DFT results

PBE run on LuLaRu6Si4 in P6/mmm finished: volume per atom = 16 A^3/atom
PBE run on ZrMnO₃ in R3c, #161 (remark: not the ground state) finished: ΔEf = -2.7 eV atom⁻¹
MACE-MPA-0+D3(BJ) (machine-learned potential) run on HZO (HfZrO₄) in P4̄m2, #115 finished: volume per atom = 11 A^3/atom
PBE+D3(BJ) run on HgPbI₄ in P3m1, #156 finished: harmonic average of the effective mass of holes over crystal directions = 0.855 m_0
r2SCAN run on Sn₂ZnPb₂Te₅ in P4mm, #99 finished: ΔEf = -0.1 eV atom⁻¹
GLLB-SC run on Cd₄Mg₂S₃Se₃ in P3m1, #156, pressurized to 2 GPa finished: electron band mass = 0.20 m_0
PBE run on AlInN₂ in R3m, #160, using the GaAlN₂ cell parameters finished: mean nearest-neighbor separation = 1.863 Å, mean distance between the indium site and the 4 closest atoms = 2.030 Å
GLLB-SC run on zirconium tetrachloride (ZrCl₄) in P2/c, #13 (remark: doubtful) finished: electron band mass = 2.96 m_0
r2SCAN run on AlTa₈TiC₆ in P6̄m2, #187 (remark: doubtful) finished: volume per atom = 13 A^3/atom
PBEsol run on NiCoSi₂ in Pmn2₁, #31, biaxially strained by +3% in the (100) plane, cell otherwise fixed finished: calculated band-gap energy = 0.0 eV
PBE run on FeScLa₂O₆ in P4/mmm, #123 (remark: doubtful) finished: magnetic moment per atom = 0.2 μ_B/atom
PET-MAD-S 1.6 (machine-learned potential) run on MoTi₄C₅ in R3̄m, #166 finished: G_Hill = 167.9 GPa, E_Hill = 411.5 GPa, single-crystal elastic constant C11 = 467.7 GPa, single-crystal elastic constant C12 = 135.3 GPa, single-crystal elastic constant C13 = 149.6 GPa, single-crystal elastic constant C33 = 442.4 GPa
SevenNet-0+D3(BJ) (machine-learned potential) run on HgCdTe₂ in P4̄m2, #115, biaxially strained by +2% in the (100) plane, cell otherwise fixed finished: E(ε) − E(0) = 7.390 meV per atom, mean biaxial stress (tension positive) = 1.606 GPa
LDA run on PbCuO₂, ultrathin sheet (remark: doubtful) finished: workfunction = 4.4 eV
PET-OMat-S (machine-learned potential) run on Zn₅S₃Te₂ in I4̄m2, #119 finished: single-crystal elastic constant C44 = 35.51 GPa, Poisson's ratio (Voigt–Reuss–Hill average) = 0.292, longitudinal wave velocity of the polycrystalline aggregate = 4.405 km s⁻¹, S-wave velocity of the polycrystalline material = 2.388 km s⁻¹, ΘD (elastic) = 276.3 K
PBEsol run on Ba₂Ag₂PBi in P6̄m2, #187, biaxially strained by -0.75% in the (112̄0) plane (remark: doubtful) finished: average DOS within approximately ±0.2 eV of the Fermi level = 0.079 states/eV per atom
MACE-MPA-0 (machine-learned potential) run on SnCdMg₂O₄ in P4mm, #99 finished: lowest optical phonon frequency at Γ (imaginary shown as negative) = -125.4 cm^-1
LDA run on magnesium germanium nitride (MgGeN₂) in P3m1, #156 (remark: doubtful; without LO-TO splitting) finished: highest Γ-point phonon frequency = 835 cm^-1
LDA run on SnTiZr₂S₈ in C2/m, #12, biaxially strained by +0.8% in the (100) plane finished: calculated band-gap energy = 0.0 eV
PBEsol run on rock-salt titanium nitride in Fm3̄m, #225, biaxially strained by -0.75% in the (001) plane finished: D_calc = 5.593 g/cm3, mean nearest-neighbor separation = 2.087 Å, shortest Ti–neighbor distance in the first coordination shell = 2.087 Å, longest Ti–X distance (X = first-shell neighbor) = 2.110 Å, strain along the (001) plane normal = 0.352 %; vs measured: unstrained TiN (face-centred cubic, Fm-3m): density 5.4 g/cm³ (298 K)
PBE run on ReW₃S₈ in P6̄m2, #187 (remark: doubtful: it includes the strain energy of another functional's geometry) finished: ΔEf = -0.7 eV atom⁻¹
PBEsol run on Mo₃TiN₄ in C2/m, #12 finished: D_calc = 8.391 g/cm3, mean nearest-neighbor separation = 2.132 Å, length of lattice vector a = 12.19 Å, unit-cell parameter b = 2.834 Å, lattice constant c = 4.894 Å, β (conventional cell) = 113.5 °
rev-vdW-DF2 run on Ta4MoN4Cl4 in P3m1 finished: average DOS within approximately ±0.4 eV of the Fermi level = 0.480 states/eV per atom
r2SCAN run on InScMgC in P6̄m2, #187 finished: ΔEf = -0.3 eV atom⁻¹
PBEsol run on GaLuPAs in Pmm2, #25, biaxially strained by +0.8% in the (010) plane finished: volume per atom = 26 A^3/atom
optB86b-vdW run on CdCuO2 in R3m, +1% uniaxial strain along [0001], other dimensions held finished: calculated band-gap energy = 0.0 eV
PBE run on ZrSiC2 in Cm (remark: doubtful: it includes the strain energy of another functional's geometry) finished: ΔEf = 0.0 eV atom⁻¹
r2SCAN run on HfAl in P4/mmm finished: ΘD (elastic) = 345.4 K
r2SCAN run on CuGaS2 in P3m1 finished: average DOS within approximately ±0.2 eV of the Fermi level = 0.064 states/eV per atom
SCAN run on HfZrSr₂O₆ in Pmm2, #25 finished: electron band mass = 0.60 m_0
LAK run on Hf₂Ti₃C₂N₃ in Imm2, #44 (remark: doubtful: it includes the strain energy of another functional's geometry) finished: ΔEf = -1.5 eV atom⁻¹
r2SCAN run on Ga₄PAs₃ in Amm2, #38, biaxially strained by +1.5% in the (001) plane finished: harmonic average of the effective mass of holes over crystal directions = 0.136 m_0, E(ε) − E(0) = 3.932 meV per atom, mean biaxial stress (tension positive) = 1.864 GPa